- AlB2N3 (Imm2), -1.5% uniaxial strain along [010]: r²SCAN calculated lowest direct bandgap 4.046 eV
- Ga4BAs4Sb (R3m): PBEsol G_VRH 39.40 GPa, VRH-averaged elastic modulus E 99.50 GPa, elastic constant C11 119.7 GPa, elastic constant C12 46.15 GPa, elastic constant C13 36.12 GPa, elastic constant C33 154.9 GPa
- CoGe2 (I4/mcm): LDA formation energy from the elements -0.24 eV/atom
- SnRhTiLi (F-43m): PET-OMAD-S (machine-learned potential) longitudinal sound speed in the polycrystalline material 5.179 km s⁻¹, aggregate shear-wave velocity V_S 2.682 km s⁻¹, θ_D from the mean sound velocity 361.7 K